SrBiTaO₆ (space group P3̄1c); DFT-r2SCAN; quadrupole coupling size (Bi) 78.1 MHz; highest NQR line (Bi) 13.0 MHz; field gradient Vzz (Ta) 6.10 ×10²¹ V/m²; field gradient's asymmetry (Ta) 0.00; quadrupole coupling size (Ta) 467 MHz; highest NQR line (Ta) 100 MHz
TiTa₂Cr (space group P4/mmm); DFT-r2SCAN; unscreened plasma energy of free electrons 5.81 eV; least unscreened plasma energy over polarisations 4.29 eV; lowest plasmon 20.21 eV; sunlight absorbed by an opaque piece 39 %; daylight through a 10 nm film 21 %; width of hyperbolic range 0.00 eV